Within HSE06, $\mathrm{Al_{Zn}}$ (5-fold site) in Sr$_3$Ag$_3$Zn$_8$ (C2/m, monoclinic) (1 in 16) is found to have an electronic density of states near the Fermi level (within about 0.4 eV) of 0.389 states/eV per atom.
$\mathrm{Ga_{Al}}$ in ScAgZnAl (F-43m, cubic) (1 in 8) was studied in r²SCAN+D3(BJ), where its electronic density of states near the Fermi level (within about 0.4 eV) equals 0.294 states/eV per atom.
Within rVV10, a 2D slab of GeAsSe (C2/m, monoclinic) (3 layers) is found to have a conduction band minimum below the vacuum level of 4.69 eV.
Within PBEsol, $\mathrm{V_{P}}^{0}$ (site 4 of 5) in In$_5$GaP$_5$Sb (Pmm2, orthorhombic) (24-atom cell) (remark: doubtful) is found to have a net μ$_{spin}$ per cell of 0.442 μ_B and a largest atomic spin magnetic moment of 0.042 μ_B.
Sc$_2$GeTe (R3m, rhombohedral) was studied in PET-OMAD-S (machine-learned potential), where its bulk elastic modulus equals 70 GPa.
Within PBEsol, $\mathrm{Sb_{Pd}}^{0}$ (site 2 of 2) in Pd$_6$InSb (P-6m2, hexagonal) (24-atom cell, from the pure elements) is found to have a defect formation energy of 0.65 eV.
the MnPd$_{10}$(001) surface (C2/m, monoclinic) (5.9 Å film) was studied in GAM (remark: doubtful: it includes the strain energy of another functional's geometry), where its surface formation energy equals 1.37 J/m2.
Within r²SCAN, Hf$_4$CoBi$_2$ (I4/mcm, tetragonal) is found to have a formation energy of -0.33 eV atom⁻¹.